Calculated properties

Q: What does rSCAN give for the (001) facet of barium monosilicide (BaSi) in Cmcm, orthorhombic (4.1 Å film)?
A: The E_vac − E_F is 2.25 eV.

Q: What does DFT (PBE) give for the (101) facet of RuCuAl4 in P4/mmm, tetragonal (6.7 Å film)?
A: The E_vac − E_F is 4.35 eV.

Q: What does DFT (PBE) give for the (110) facet of PbGe in F-43m, cubic (6.8 Å film)?
A: The E_vac − E_F is 4.53 eV.

Task: estimate the PBE+rVV10L result for the (110) facet of LuReNiAl in F-43m, cubic (6.7 Å film).
Answer: E_vac − E_F 3.94 eV

Q: What does RPBE give for the (100) facet of HfSiS in P4/nmm, tetragonal (8.8 Å film)?
A: The E_vac − E_F is 4.45 eV.

Q: What does DFT (PBEsol) give for a (11-20)-oriented film of tantalum(IV) carbide (TaC) (about 8 Å thick)?
A: The E_vac − E_F is 4.05 eV.

Task: estimate the DFT (PBEsol) result for a (010)-oriented film of ordered CaSn0.5Ge0.5 (about 9 Å thick (on the ordered crystal's own axes), with Sr for the outermost Ca).
Answer: E_vac − E_F 3.21 eV

Q: What does r2SCAN+rVV10 give for the (100) facet of ZrRuNiSi2 in I-4m2, tetragonal (3.8 Å film)?
A: The E_vac − E_F is 4.47 eV.

Q: What does DFT (PBEsol) give for the (110) facet of TiTaSi4 in F222, orthorhombic (8.3 Å film)?
A: The E_vac − E_F is 4.27 eV.

Task: estimate the PBE+D3(BJ) result for a two-dimensional structure of PdTa2Se5 in Cmcm, orthorhombic (1 layer).
Answer: E_vac − E_F 5.01 eV

Q: What does r2SCAN+rVV10 give for the (010) facet of Nb2Cr2CN in P21/m, monoclinic (4.6 Å film) (remark: doubtful)?
A: The E_vac − E_F is 4.16 eV.

Task: estimate the DFT (PBEsol) result for the (001) facet of Pt2Ge3 in Pnma, orthorhombic (9.3 Å film).
Answer: E_vac − E_F 4.69 eV

Q: What does DFT (r2SCAN) give for a (111)-oriented film of metallic silver (Ag) (about 9 Å thick)?
A: The E_vac − E_F is 4.47 eV.

Task: estimate the DFT (LDA) result for the (111) surface of L12 Fe3Pt in Pm-3m (8.5 Å film).
Answer: E_vac − E_F 5.28 eV

Task: estimate the DFT (PBEsol) result for the (100) facet of CaZn2Ge2 in P4/nmm, tetragonal (8.5 Å film).
Answer: E_vac − E_F 3.95 eV

Task: estimate the DFT (PBEsol) result for a two-dimensional structure of Ta2PdSe6.
Answer: E_vac − E_F 5.14 eV

Task: estimate the DFT (PBEsol) result for the (001) surface of HfTe2 in Fd-3m (14.1 Å film).
Answer: E_vac − E_F 5.03 eV

Task: estimate the DFT (PBEsol) result for the (11-20) facet of NiCdZnSn in P3m1, trigonal (8.4 Å film).
Answer: E_vac − E_F 4.37 eV

Task: estimate the DFT (PBEsol) result for a (110)-oriented film of cobalt metal (Co) (about 9 Å thick, with Pd for the outermost Co).
Answer: E_vac − E_F 4.78 eV

Task: estimate the DFT (PBEsol) result for the (010) facet of RuAs4 in P21/c, monoclinic (7.6 Å film).
Answer: E_vac − E_F 4.77 eV

Task: estimate the DFT (LDA) result for a two-dimensional structure of TaTiS2Se2 in C2/m, monoclinic (1 layer).
Answer: E_vac − E_F 5.33 eV

Task: estimate the DFT (PBE) result for the (110) facet of MnNiAgGa in P4mm, tetragonal (4.0 Å film).
Answer: E_vac − E_F 4.32 eV

Task: estimate the PBE+D3(BJ) result for a two-dimensional structure of HfVS4 in P2/m, monoclinic (2 layers).
Answer: E_vac − E_F 5.82 eV

Q: What does DFT (PBE) give for the (110) facet of PdNiSi2 in P4mm, tetragonal (9.1 Å film)?
A: The E_vac − E_F is 4.68 eV.

Task: estimate the DFT (r2SCAN) result for the (100) facet of orthorhombic nickel monogermanide (8.1 Å film).
Answer: E_vac − E_F 4.75 eV

Task: estimate the DFT (PBEsol) result for a two-dimensional structure of NbTaS2Se2.
Answer: E_vac − E_F 5.80 eV

Q: What does RPBE give for the (001) facet of FeTi2S4 in C2/m, monoclinic (10.0 Å film) (remark: doubtful)?
A: The E_vac − E_F is 4.85 eV.

Q: What does DFT (r2SCAN) give for the (001) surface of RhTe2 in Pa-3 (9.6 Å film)?
A: The E_vac − E_F is 4.55 eV.

Q: What does DFT (PBE) give for the (010) facet of ordered Hf0.8Zr0.2N in Immm, orthorhombic (6.8 Å film)?
A: The E_vac − E_F is 2.25 eV.

Task: estimate the DFT (PBEsol) result for the (100) surface of Co2Pt3Ni in C2/m (19.6 Å film).
Answer: E_vac − E_F 5.49 eV

Q: What does WC give for the (100) facet of FeB-type hafnium monosilicide (13.6 Å film)?
A: The E_vac − E_F is 2.78 eV.

Task: estimate the DFT (PBE) result for the (100) facet of ZrTiCoSi2 in I-4m2, tetragonal (3.8 Å film).
Answer: E_vac − E_F 3.68 eV